At the LDA level, SrCaBa<sub>2</sub>Zr<sub>4</sub>O<sub>12</sub> (I4/mmm) (remark: doubtful: it includes the strain energy of another functional's geometry) shows a ΔE<sub>mix</sub> vs. P4/mmm SrBaZr<sub>2</sub>O<sub>6</sub> and P4/mmm CaBaZr<sub>2</sub>O<sub>6</sub> of 0.334 meV atom⁻¹.